The Sc_Ga–Ca_Ga complex in wurtzite GaN (charge 0, spin 1/2, about C1 symmetry, nucleus: Ga with 4 N at 1.92 to 1.96 Å, 1.96 Å from the atom with the most spin, the higher in isotropic coupling's size of 2 such) was studied in DFT-HSE06 (remark: the isotropic part lacks core polarization), where its ⁶⁹Ga isotropic hyperfine coupling equals -96.0 MHz and its dipolar hyperfine coupling T(⁶⁹Ga) (A∥ = A_iso + 2T) equals 1.28 MHz.
N on O's site next to Zn on Ga's site in beta-Ga2O3 (C2/m) (charge +2, spin 1, on the Ga site with 4 O at a mean 1.84 Å and the O site with 3 Ga at a mean 1.91 Å, about C1 symmetry, nucleus: Ga with 4 O at 1.78 to 2.05 Å, 2.77 Å from the atom with the most spin) was studied in PBEsol on HSE06 geometries (remark: the ground state is unsure; the isotropic part lacks core polarization), where its ⁶⁹Ga isotropic hyperfine coupling equals 47.9 MHz and its dipolar hyperfine coupling T(⁶⁹Ga) (A∥ = A_iso + 2T) equals 6.38 MHz.